Simulation summary

inverse spinel Co2TiO4 in #74, neutral point defect Ti_Co (4-fold site), simulation box of 28 atoms by r2SCAN+rVV10 (remark: not the ground state) -> net spin magnetisation per cell 19 Bohr magnetons, largest local magnetic moment (spin contribution) 2.541 Bohr magnetons
TaAs in P63/mmc, (10-10) surface, 14.4 Å film by HLE17 -> WF 5.3 eV
CuMoO4-III, point defect F_O (next to 1 Cu and 1 Mo), 1 of 16 replaced by optPBE-vdW (remark: not the ground state) -> net spin magnetisation per cell 2.999 Bohr magnetons, largest local magnetic moment (spin contribution) 0.520 Bohr magnetons
SnC2N4 in #224 by GGA-PBEsol -> E_form 0.4 eV/atom
ilmenite-type NiTiO3, (11-20) face, 7.5 Å thick layer by LDA+U (remark: not the ground state) -> VBM depth below vacuum 6.8 eV
CaNiRuGe2 in #119, neutral point defect N_i, simulation box of 25 atoms by rVV10 -> D(E) averaged from about 0.4 eV below to about 0.4 eV above E_F 0.442 states/eV per atom
ZrCoNiZn in #216, (110) face, 6.3 Å thick layer by HSE06 -> D(E) averaged from about 0.2 eV below to about 0.2 eV above E_F 0.480 states/eV per atom
Mg2Pb3S5 in #12, point defect Bi_Mg, 1 of 6 replaced by BEEF-vdW -> substitution energy 2.6 eV
Zr2NbCN2 in #164, point defect Si_C, 25% Si-doped by HSE06 -> D(E) averaged from about 0.4 eV below to about 0.4 eV above E_F 0.264 states/eV per atom
Li4TeSeO8 in #17 by LDA -> CBM effective mass 0.75 m0
TaMn4Cr in #38 by r²SCAN (remark: doubtful) -> net spin moment 1.4 Bohr magnetons per atom
KCuS in #194, neutral point defect Cu_i, 24-atom supercell, elemental reference states by LDA (remark: doubtful: it includes the strain energy of another functional's geometry) -> E_form 2.7 eV